When amorphous 66.7SnO2–19.3Ga2O3–14In2O3 (mol%) is calculated with DFT (r2SCAN) (remark: a learned potential made the glass), the zero-frequency dielectric constant is 13.818. We ran DFT (r2SCAN) on amorphous 88.3ZrO2–11.7Al2O3 (mol%) (remark: a learned potential made the glass) and found that its zero-frequency dielectric constant is 21.401. When amorphous 73GeO2–11SiO2–10ZnO–6TiO2 (mol%) is calculated with DFT (r2SCAN) (remark: a learned potential made the glass), the zero-frequency dielectric constant is 6.980. We ran DFT (r2SCAN) on amorphous 70.5HfO2–24.2TiO2–5.3Nb2O5 (mol%) (remark: a learned potential made the glass) and found that its zero-frequency dielectric constant is 21.116. We ran DFT (r2SCAN) on amorphous 81Al2O3–19Nb2O5 (mol%) (remark: a learned potential made the glass) and found that its zero-frequency dielectric constant is 11.271. When a-Al0.76Hf0.17Si0.07O1.433N0.125 is calculated with DFT (r2SCAN) (remark: a learned potential made the glass), the zero-frequency dielectric constant is 10.880. When a-Si66N34 (2.445 g/cc) is calculated with DFT (r2SCAN) (remark: a learned potential made the glass), the zero-frequency dielectric constant is 12.222. We ran DFT (r2SCAN) on amorphous 60In2O3–40SnO2 (mol%) (remark: a learned potential made the glass) and found that its zero-frequency dielectric constant is 16.268. When a-Ge37Te55Se8 is calculated with DFT (r2SCAN) (remark: a learned potential made the glass), the zero-frequency dielectric constant is 23.460. When amorphous 68.4ZrO2–16.4Ta2O5–15.1Al2O3 (mol%) is calculated with DFT (r2SCAN) (remark: a learned potential made the glass), the zero-frequency dielectric constant is 17.699. We ran DFT (r2SCAN) on amorphous Hf68Al32 oxynitride with 37% N (remark: a learned potential made the glass) and found that its zero-frequency dielectric constant is 18.977. When amorphous 78.8HfO2–21.2Ta2O5 (mol%) is calculated with DFT (r2SCAN) (remark: a learned potential made the glass), the zero-frequency dielectric constant is 18.941. We ran DFT (r2SCAN) on amorphous 49.3La2O3–32.8SiO2–17.9HfO2 (mol%) (remark: a learned potential made the glass) and found that its zero-frequency dielectric constant is 19.385. When a-La0.57Si0.31Al0.06Y0.06O1.026N0.419 is calculated with DFT (r2SCAN) (remark: a learned potential made the glass), the zero-frequency dielectric constant is 20.524. We ran DFT (r2SCAN) on a-Sb50S28Te22 (remark: a learned potential made the glass) and found that its zero-frequency dielectric constant is 33.861. We ran DFT (r2SCAN) on amorphous 51.5Al2O3–25.8HfO2–22.7SiO2 (mol%) (remark: a learned potential made the glass) and found that its zero-frequency dielectric constant is 9.411. We ran DFT (r2SCAN) on amorphous B64Si36 oxide (remark: a learned potential made the glass) and found that its zero-frequency dielectric constant is 3.779. When amorphous 86.9Al2O3–13.1BaO (mol%) is calculated with DFT (r2SCAN) (remark: a learned potential made the glass), the zero-frequency dielectric constant is 8.353. We ran DFT (r2SCAN) on amorphous 58.4HfO2–29.2SiO2–12.4La2O3 (mol%) (remark: a learned potential made the glass) and found that its zero-frequency dielectric constant is 15.962. When a-Zr0.45Hf0.37La0.18O1.015N0.596 is calculated with DFT (r2SCAN) (remark: a learned potential made the glass), the zero-frequency dielectric constant is 26.517. When amorphous 70.1GeO2–29.9Nb2O5 (mol%) is calculated with DFT (r2SCAN) (remark: a learned potential made the glass), the zero-frequency dielectric constant is 10.026. When amorphous 28.9Al2O3–51.9ZnO–19.3In2O3 (mol%) is calculated with DFT (r2SCAN) (remark: a learned potential made the glass), the zero-frequency dielectric constant is 12.105. We ran DFT (r2SCAN) on amorphous 29.2Lu2O3–54HfO2–16.8Al2O3 (mol%) (remark: a learned potential made the glass) and found that its zero-frequency dielectric constant is 14.920. We ran DFT (r2SCAN) on amorphous 63.3HfO2–25.6TiO2–11.1Y2O3 (mol%) (remark: a learned potential made the glass) and found that its zero-frequency dielectric constant is 21.748. When a-In13Ge10Se61Te16 is calculated with r2SCAN+rVV10 (remark: a learned potential made the glass), the zero-frequency dielectric constant is 17.3. When amorphous Si71N23C6 at 2.488 g/cm³ is calculated with DFT (r2SCAN) (remark: a learned potential made the glass), the zero-frequency dielectric constant is 15.503. We ran DFT (r2SCAN) on a-Ge31Te36Se33 (remark: a learned potential made the glass) and found that its zero-frequency dielectric constant is 17.262. When amorphous 34.2Al2O3–65.8HfO2 (mol%) is calculated with DFT (r2SCAN) (remark: a learned potential made the glass), the zero-frequency dielectric constant is 13.816. We ran DFT (r2SCAN) on amorphous As27Se73 (remark: a learned potential made the glass) and found that its zero-frequency dielectric constant is 10.210. We ran DFT (r2SCAN) on amorphous 84.2ZrO2–10.5SiO2–5.3Ta2O5 (mol%) (remark: a learned potential made the glass) and found that its zero-frequency dielectric constant is 21.589. We ran DFT (r2SCAN) on amorphous 50.9SnO2–21.2Ga2O3–27.9ZnO (mol%) (remark: a learned potential made the glass) and found that its zero-frequency dielectric constant is 13.381. When amorphous 15.9Ta2O5–13.4SiO2–6.1Nb2O5–64.6TeO2 (mol%) is calculated with DFT (r2SCAN) (remark: a learned potential made the glass), the zero-frequency dielectric constant is 19.386.